| formula | symmetry | system | method | remark | result |
|---|---|---|---|---|---|
| Ga$_2$TeS$_2$ | Cc | - | r2SCAN+rVV10 | - | net spin moment 0.00 μ_B/atom |
| perovskite SrTaO2N | I4/mcm | - | G₀W₀@r2SCAN (with r2SCAN's spin-orbit coupling added) | - | calculated spin-orbit-corrected G0W0 minimum direct gap 2.07 eV; calculated G₀W₀+SOC gap difference E$_g$(direct) − E$_g$(fundamental) 0.00 eV |
| PbZn16Si7O40 | Cm | (021) surface | DFT-r2SCAN | may be polar | E$_{surf}$ 0.96 J m⁻² |
| Ca$_2$Au$_3$ intermetallic | Immm | (112)-oriented surface | DFT-r2SCAN | - | work function Φ 3.24 eV |
| ordered GeTe$_{0.75}$Se$_{0.25}$ | P2/c | - | G₀W₀@r2SCAN | - | calculated G₀W₀ gap 0.52 eV |
| AgReO4 | I41/a | - | DFT-HSE06 | - | calculated E$_{gap}$ 3.42 eV |
| cadmium zinc oxide Cd$_5$ZnO$_6$ | C2/m | - | DFT-r2SCAN | - | density ρ 8.02 g/cm³; ΔE vs. competing phases 43 meV per atom; cohesive energy (E$_{coh}$) 3.27 eV atom⁻¹ |
| lanthanum ruthenium phosphide La$_2$Ru$_{12}$P$_7$ | P$\bar{6}$ | - | DFT-r2SCAN | - | atomic volume 14.6 Å³/atom |
| potassium sodium gallium phosphide K$_2$NaGaP$_2$ | Ibam | - | DFT-HSE06 | - | calculated direct band gap 2.26 eV; calculated E$_{gap}$ with SO coupling 2.25 eV |
| ordered K$_{0.5}$Li$_{0.5}$BiS$_2$ | R$\bar{3}$m | - | DFT-HSE06 | - | calculated direct band gap 2.14 eV |
| Na2GeSe3 | P21/c | - | DFT-r2SCAN | - | ion-clamped dielectric constant (r²SCAN) 4.89 |
| terbium indium antimonide Tb$_{10}$In$_3$Sb$_3$ | P$\bar{6}$2m | - | r2SCAN+rVV10 | 4f moments left out; the magnetic order is undecided | highest magnetic moment on any atom 0.08 μ_B; saturation magnetisation μ_0M_s 0.02 T; abs(P(E$_F$)) 24 %; E(lowest non-FM order) − E(FM) 1 meV per magnetic atom |
| lutetium mercury oxide Lu$_2$HgO$_4$ | C2/m | - | DFT-r2SCAN | - | net spin moment 0.00 μ_B/atom |
| bismuth tantalum oxide BiTa$_3$O$_9$ | P2$_1$/m | - | DFT-r2SCAN | - | atomic volume 12.9 Å³/atom |
| MgHfSb | I4/mmm | (001) surface | DFT-r2SCAN | - | work function Φ 3.42 eV |
| TbHfN2 | R-3m | - | DFT-r2SCAN | - | formation energy from the elements -1.98 eV atom⁻¹ |